1. post-perovskite CaRhO3: LAK density of states within about 0.2 eV of the Fermi level 0.268 states/eV per atom, spin polarisation near the Fermi level -99.56 %, largest spin moment on one atom 0.582 μB
2. PdCo2 [P-3m1]: PBE density of states within about 0.2 eV of the Fermi level 0.900 states/eV per atom, mean Fermi velocity 3.633 10⁵ m/s, spin polarisation near the Fermi level -62.63 %, largest spin moment on one atom 1.803 μB
3. TaTi2VSi4 [Pmm2]: PW91 density of states within about 0.2 eV of the Fermi level 0.583 states/eV per atom
4. SiPI [P3m1]: rev-vdW-DF2 density of states within about 0.2 eV of the Fermi level 0.305 states/eV per atom, mean Fermi velocity 3.451 10⁵ m/s
5. NbWMo5 [Fmm2], [001] axis strained by +1.6%, remaining dimensions unchanged: MS2 density of states within about 0.2 eV of the Fermi level 0.503 states/eV per atom
6. TiVGe2Si2 [F222], with the lattice vectors of TiTaGe2Si2: r2SCAN density of states within about 0.2 eV of the Fermi level 0.374 states/eV per atom
7. Li2I3 [R-3c]: PBE density of states within about 0.2 eV of the Fermi level 0.971 states/eV per atom
8. Ag2PdSn [P3m1]: PBEsol (remark: doubtful) density of states within about 0.2 eV of the Fermi level 0.371 states/eV per atom